Hg3STe2 (Imm2, #44)
functional: vdW-DF2
bulk modulus B: 29 GPa

LuTaN2O (P2_1/c, #14)
functional: HSE06
calculated direct gap E_g,dir: 3.450 eV